Simulation summary

gas-phase reaction SiCp(NMe2)3 → Si(NMe2)3 + Cp
functional: a collision-limit estimate on ωB97M-V//PBE0-D3(BJ)
remark: not checked against measurements
upper bound on log10(k∞/s⁻¹) at 200 °C: -14.8
upper bound on log10(k∞/s⁻¹) at 300 °C: -8.5
upper bound on log10(k∞/s⁻¹) at 400 °C: -4.1

the gas-phase reaction Ag(hfac)(PEt3) → Ag(hfac) + PEt3, hfac: hexafluoroacetylacetonato
functional: a collision-limit estimate on ωB97M(2)//PBE0-D3(BJ)
remark: not checked against measurements
upper bound on log10(k∞/s⁻¹) at 200 °C: -1.7
upper bound on log10(k∞/s⁻¹) at 300 °C: 1.9
upper bound on log10(k∞/s⁻¹) at 400 °C: 4.5

gas-phase reaction [ZnCl(OiPr)]2 → 2 ZnCl(OiPr)
functional: a collision-limit estimate on r2SCAN-D4//PBE0-D3(BJ)
remark: not checked against measurements
upper bound on log10(k∞/s⁻¹) at 200 °C: -1.6
upper bound on log10(k∞/s⁻¹) at 300 °C: 2.1
upper bound on log10(k∞/s⁻¹) at 400 °C: 4.6

gas-phase reaction [La(vinyl)3]2 → 2 La(vinyl)3
functional: a collision-limit estimate on r2SCAN-D4//PBE0-D3(BJ)
remark: not checked against measurements
upper bound on log10(k∞/s⁻¹) at 200 °C: -0.1
upper bound on log10(k∞/s⁻¹) at 300 °C: 3.4
upper bound on log10(k∞/s⁻¹) at 400 °C: 5.8

the gas-phase reaction BiCl2(OMe) → BiCl2 + OMe
functional: a collision-limit estimate on ωB97M-V//PBE0-D3(BJ)
remark: not checked against measurements
upper bound on log10(k∞/s⁻¹) at 200 °C: -8.5
upper bound on log10(k∞/s⁻¹) at 300 °C: -3.8
upper bound on log10(k∞/s⁻¹) at 400 °C: -0.5

gas-phase reaction NbHF4 → NbF4 + H
functional: a collision-limit estimate on ωB97M(2)//PBE0-D3(BJ)
remark: not checked against measurements
upper bound on log10(k∞/s⁻¹) at 200 °C: -8.7
upper bound on log10(k∞/s⁻¹) at 300 °C: -4.2
upper bound on log10(k∞/s⁻¹) at 400 °C: -1.1

gas-phase reaction ZrF → Zr + F
functional: a collision-limit estimate on ωB97M-V//PBE0-D3(BJ)
remark: not checked against measurements; a ground state's spin is unsure; spin-orbit coupling is treated only roughly
upper bound on log10(k∞/s⁻¹) at 200 °C: -52.6
upper bound on log10(k∞/s⁻¹) at 300 °C: -40.7
upper bound on log10(k∞/s⁻¹) at 400 °C: -32.4

gas-phase reaction ScCl3(NMe3) → ScCl3 + NMe3
functional: a collision-limit estimate on PBE0-D3(BJ)
remark: not checked against measurements
upper bound on log10(k∞/s⁻¹) at 200 °C: -0.7
upper bound on log10(k∞/s⁻¹) at 300 °C: 2.7
upper bound on log10(k∞/s⁻¹) at 400 °C: 5.0